Crystal; System; Method; Remark; Result
Cu grain boundary diffusion along the Σ9 (221)[1-10] symmetric tilt boundary in fcc Au; -; GGA-PBEsol; the same calculation in r2SCAN missed its lab check; "energy of substitutional Cu relative to the lowest-energy Cu configuration there 0.00 eV; excess energy of the Cu_Au–V_Au defect complex over the most favorable Cu state there 0.58 eV; interstitial or interstitialcy Cu defect energy, with the most stable Cu state there as zero 0.19 eV"
indium gallium oxide (amorphous, 1 In per 1 Ga); "O atom (bonded to 1 In and 2 Ga; 3.46 Å from the defect) at an O vacancy (charge +2; the missing O was bonded to 1 In and 2 Ga; nearest metals Ga at 1.7 Å, Ga at 1.8 Å, In at 2.1 Å, Ga at 3.0 Å and Ga at 3.2 Å)"; r²SCAN; "not checked against measurements; a learned potential made the glass; without the cell's charged background, about 0.2 eV higher per unit of positive charge; with the core hole its sign may differ"; "O 1s BE shift (initial state only) vs. mean O BE of the defect-free film -0.02 eV; O 1s binding energy shift without final-state effects, relative to the same atom in the absence of the defect -0.43 eV"
TiO2 rutile with mixed substitutional and interstitial Mg doping (1 Ti-site Mg and 1 Mg_i per 8 f.u.); most stable arrangement identified, P1 cell fully relaxed at 0 GPa; GGA-PBEsol; not checked against measurements; "lowest Γ-point optical phonon frequency (25-atom cell, no LO-TO splitting) 102 1/cm; highest zone-centre optical phonon frequency in the 25-atom cell without LO-TO splitting 833 1/cm"
gas-phase DEA reaction e⁻ + WI → W⁻ + I; -; r²SCAN-D4//ωB97X-D3(BJ); "not checked against measurements; includes a large, rough spin-orbit shift"; thermodynamic threshold (T = 0 K) 2.21 eV
layer-ordered wurtzite GaN with Sc on 50% of cation sites, all in every second (0001) cation layer; fully relaxed Ga24Sc24N48 supercell; DFT-LDA; the same calculation in r2SCAN+rVV10 missed its lab check; "ε∞,⊥ 6.61; electronic contribution-only relative permittivity ε∞,33, 3 ∥ c 6.46"
low-density amorphous InGaZnO4 (5.24 g/cm³); "O atom (bonded to 2 In, 1 Ga and 1 Zn; 2.65 Å from the defect) at an O vacancy holding one H (charge -1; as H on metal; the missing O was bonded to 2 In and 2 Zn; nearest metals In at 1.7 Å, Zn at 1.8 Å, In at 2.1 Å, Zn at 2.3 Å and Ga at 3.4 Å)"; r²SCAN; "not checked against measurements; a learned potential made the glass; it may ionize in a larger cell; metals trap two of the electrons, and in HSE06 such forms are almost never as stable as charge +1; without the cell's charged background, about 0.2 eV higher per unit of positive charge; with the core hole its sign may differ"; "O 1s BE shift (initial state only) vs. mean O BE of the defect-free film -0.12 eV; O 1s binding energy shift without final-state effects, relative to the same atom in the absence of the defect 0.01 eV"
amorphous In-Ga-Zn oxide (In:Ga:Zn = 1:3:6); "O atom (bonded to 1 Ga and 2 Zn; to 1 Ga and 3 Zn without the defect; 3.33 Å from the defect) at an O vacancy (charge +2; the missing O was bonded to 1 Ga and 3 Zn; nearest metals Zn at 2.0 Å, Zn at 2.5 Å, Zn at 2.7 Å, Ga at 2.8 Å and Ga at 3.1 Å)"; HSE06 on r²SCAN geometries; "such values missed their lab check; a learned potential made the glass; includes a lasting rearrangement of the glass"; ¹⁷O quadrupole coupling C_Q (eQV_zz/h) 4.72 MHz
rutile-structured TiO2 with 2 yttrium substituted for titanium and 1 missing oxygen atom per 16 formula units; most stable of the configurations tested, unstressed P1 structure, axes as in ideal rutile with a ≤ b; GGA-PBEsol; "not checked against measurements; the rutile cell is partly reconstructed; the rutile cell can't hold a distortion that may lower it; undoped rutile TiO2 comes out much too soft; includes local shifts around the defects"; "average polar displacement of Ti along a 0.056 angstrom; average polar shift of Ti in the b direction 0.049 angstrom; average Ti polar off-centering along c 0.032 angstrom"
thermal ALD of Rh on Rh(211) from Rh(acac)(CO)2, then O2, then H2; doses: 10 Pa for 2 s then 100 Pa for 10 s then 100 Pa for 10 s, with 5 s purges, acac: acetylacetonate; a mean-field microkinetic model on rev-vdW-DF2 (worse than guessing on published processes); "this model missed its lab check; every site acts as a step edge in the model; the precursor already loosens a ligand as it lands; the model has no sink for the precursor's carbon, so any that stays limits growth; no sign that the precursor is stable; saturation is unsure, as dense layers rebuild the surface; the precursor may go on decomposing, so the real window may end far lower; the film may be impure"; ALD window upper limit (scan range 50–400 °C) 400 °C
Ca/Hf co-substituted wurtzite GaN with cation-site fractions of 25% Ca and 25% Hf; no applied stress, one SQS realization with cell contents Ga24Ca12Hf12N48; HSE; not checked against measurements; vL along c at constant D 5.54 km/s
elementary step c-(CH(O)CHCHCHCHCH)* → C6H6* + O* over Mo(111); -; harmonic transition-state theory on RPBE//rev-vdW-DF2; -; "lg(k_fwd/s⁻¹) at 200 °C 8.6; lg(k_fwd/s⁻¹) at 300 °C 9.4; lg(k_fwd/s⁻¹) at 400 °C 9.9; log10 of the reverse rate constant in s⁻¹ at 300 °C, per site at unit coverages -1.4"
gas-phase dissociation SiCl2(OMe)⁺ → SiCl2⁺ + OCH3; -; ωB97M-V//ωB97X-D3(BJ); not checked against measurements; E_diss at 0 K 5.32 eV